Q: What does r2SCAN+rVV10 shifted to the HSE06 gap give for PuAcLi2Se4 (P2/m)?
A: The theoretical optical absorption onset relative to Eg is 0.36 eV, the photon energy at which the direct absorption coefficient reaches 10 μm⁻¹ is 2.73 eV, the optical absorption coefficient for vertical transitions at a wavelength of 589 nm is 0.00 per μm and the maximum theoretical PV efficiency for a 0.5-micrometer-thick absorber (direct absorption only) is 9.0 %.

Q: What does r2SCAN shifted to the HSE06 gap give for CeNpO2Te (I4mm)?
A: The theoretical optical absorption onset relative to Eg is 0.11 eV, the photon energy at which the direct absorption coefficient reaches 10 μm⁻¹ is 2.99 eV, the optical absorption coefficient for vertical transitions at a wavelength of 589 nm is 0.00 per μm and the maximum theoretical PV efficiency for a 0.5-micrometer-thick absorber (direct absorption only) is 12.9 %.

Task: estimate the r2SCAN+rVV10 shifted to the HSE06 gap result for Cs3SrCu2Br9 (P-3m1).
Answer: theoretical optical absorption onset relative to Eg 0.00 eV, photon energy at which the direct absorption coefficient reaches 10 μm⁻¹ 0.84 eV, optical absorption coefficient for vertical transitions at a wavelength of 589 nm 8.4 per μm and maximum theoretical PV efficiency for a 0.5-micrometer-thick absorber (direct absorption only) 20.1 %

Task: estimate the r2SCAN+rVV10 shifted to the HSE06 gap result for Zr2MnNa2Te6 (C2/m).
Answer: theoretical optical absorption onset relative to Eg 0.28 eV, photon energy at which the direct absorption coefficient reaches 10 μm⁻¹ 1.32 eV, optical absorption coefficient for vertical transitions at a wavelength of 589 nm 30 per μm and maximum theoretical PV efficiency for a 0.5-micrometer-thick absorber (direct absorption only) 22.4 %